DFT results

HfTaNbAl₉ [Fmm2] by DFT (PBEsol) => lowest ω_opt(Γ) (< 0 if imaginary) 100.9 cm⁻¹, e-ph coupling constant 0.160, electron mean free path at 300 K 15.19 nm
CdZn2SSe2 [Cm] by AM05 => average electron effective mass 0.10 m_0